amorphous InGaZnO4 of low density (5.24 g/cm³), O atom (bonded to 1 In and 3 Zn; 3.07 Å from the defect) at an O vacancy (charge 0; the missing O was bonded to 1 Ga and 2 Zn; nearest metals Ga at 1.6 Å, Zn at 1.7 Å, Zn at 2.1 Å, Zn at 2.9 Å and Ga at 3.0 Å) / r2SCAN (remark: not checked against measurements; a learned potential made the glass; includes a lasting rearrangement of the glass; with the core hole its sign may differ) / initial-state chemical shift of the O 1s binding energy from its mean in the defect-free film: -0.18 eV / initial-state O 1s core-level binding energy shift relative to the same atom in the defect-free structure: -0.10 eV